DFT results

Within harmonic transition-state theory on r2SCAN+rVV10//rev-vdW-DF2, the reaction O3* → O2* + O* on Ru(0001) precovered with 2.9 PF3 per nm² (1.02 nm² cell) (remark: the same calculation in rev-vdW-DF2 missed its lab check on clean surfaces' barriers; an adsorbed state may be short-lived; only a state on top of the layer, and a chemisorbed one may have been missed; it may split as it lands; no saddle was found on the path) is found to have a log10 of the forward rate constant in s⁻¹ (200 °C) of 12.7, a log10 of the forward rate constant in s⁻¹ (300 °C) of 12.9 and a log10 of the forward rate constant in s⁻¹ (400 °C) of 13.0.
Within harmonic transition-state theory on r2SCAN+rVV10//rev-vdW-DF2, Ir(CH2CHCH2)3* → Ir(CH2CHCH2)2(CH2CCH2)* + H* on Ir(211) precovered with 2.2 CH2CHCH2/nm² (slab cell with a surface area of 1.82 nm²) (remark: the same calculation in rev-vdW-DF2 missed its lab check on clean surfaces' barriers; may be too fast, as any rise to the separated fragments isn't counted) is found to have a log10 of the forward rate constant in s⁻¹ (200 °C) of 4.0, a log10 of the forward rate constant in s⁻¹ (300 °C) of 5.6, a log10 of the forward rate constant in s⁻¹ (400 °C) of 6.7 and a log10 of the reaction probability per collision from the gas (300 °C, if the layer doesn't block it) of 0.0.
CH3CH2OH* → CH3CHOH* + H* on Rh(111) precovered with 3.0 PF3/nm² (slab cell with a surface area of 1.01 nm²) was studied in harmonic transition-state theory on rev-vdW-DF2 (remark: this method missed its lab check on clean surfaces' barriers), where its log10 of the forward rate constant in s⁻¹ (200 °C) equals 7.6, its log10 of the forward rate constant in s⁻¹ (300 °C) equals 8.5, its log10 of the forward rate constant in s⁻¹ (400 °C) equals 9.2 and its log10 of the backward rate constant in s⁻¹ (300 °C, per site at unit coverages) equals 6.5.
Within harmonic transition-state theory on RPBE//rev-vdW-DF2, the decomposition of CH3OH* to CH3O* + H* on the (321) surface of molybdenum precovered with ethylbenzene at 1.2 molecules per square nanometer (1.67 nm² cell, PhEt: ethylbenzene) is found to have a log10 of the forward rate constant in s⁻¹ (200 °C) of 11.6, a log10 of the forward rate constant in s⁻¹ (300 °C) of 11.9, a log10 of the forward rate constant in s⁻¹ (400 °C) of 12.1 and a log10 of the backward rate constant in s⁻¹ (300 °C, per site at unit coverages) of -4.5.